Calculated properties

r²SCAN run on rhombohedral Sr₃CoPtO₆ (space group R3̄c, #167), Fe substituting for Co (Fe(Co)), substitution level 1/4 finished: net spin moment of the cell = 13 μB
HSE06 run on BeCdSe2 (space group Pmc21), (010) surface, 7.0 Å film finished: electron affinity = 3.17 eV
MACE-MPA-0 (machine-learned potential) run on tetragonal CaMgW₂O₈ (space group I4̄, #82) finished: volume = 12.6 Å³ per atom
HSE06 run on monoclinic Cu₂HfS₃ (space group P2₁/m, #11) finished: median energy of the optical transitions = 5.168 eV
HSE06 run on monoclinic Th₂NAsO (space group P2/m, #10) finished: electron effective mass = 0.59 electron masses
HSE06 run on hexagonal Zr₂V₃Ir(101̄0) surface (space group P6₃/mmc, #194), t_film = 4.4 Å finished: calculated band gap = 0.00 eV
SOGGA run on tetragonal CoNi₂Zn(100) surface (space group I4/mmm, #139), t_film = 7.1 Å (remark: doubtful: it includes the strain energy of another functional's geometry) finished: surface energy = 2.40 J/m²
optB88-vdW run on monoclinic Sc₂Ta₃C₄(001) surface (space group C2/m, #12), t_film = 13.7 Å finished: density of states within about 0.2 eV of the Fermi level = 0.365 states/eV per atom
r²SCAN run on hexagonal ZrMn₆AlIn₄Sn (space group P6̄m2, #187) finished: volume = 18.6 Å³ per atom
vdW-DF-C09 run on A15 Cr₃Pt, Re substituting for Pt (Re(Pt)), 25% Re doping finished: density of states within about 0.4 eV of the Fermi level = 1.264 states/eV per atom
PBEsol run on monoclinic Sr₃Au₉Ag₂ (space group C2/m, #12), Zn substituting for Au (Zn(Au)) (8-fold site), substitution level 1/18 finished: substitution energy = -0.12 eV
HSE06 run on rhombohedral Pt₃Te₂(101̄1) surface (space group R32, #155), t_film = 14.1 Å finished: density of states within about 0.2 eV of the Fermi level = 0.322 states/eV per atom